Computed values

Task: estimate the r2SCAN+rVV10//rev-vdW-DF2 result for the reaction MoO((CH3)3CN)* → Mo((CH3)3CN)* + O* on Mo(110) (remark: this method puts whole depositions too far uphill; a ligand is bound by another atom than usual; a bond is so stretched that an adsorbate may be little more than its pieces).
Answer: reaction energy for separately adsorbed reactants and products -0.10 eV

Q: What does rev-vdW-DF2//r2SCAN+rVV10 give for the reaction Ru(EtCp)2 → C14H17Ru* + H* (by C-H scission; Ru(EtCp)2 = bis(ethylcyclopentadienyl)ruthenium) at a full inhibitor layer of 1,3-dimethylimidazol-2-ylidene (bound by IMe → C5H7N2* + ½ H2; 3.8 per nm²) on pristine Ru(0001) (1.57 nm² supercell) (remark: not checked against measurements)?
A: The reaction energy from the separated reactants to the adsorbed products is 2.16 eV.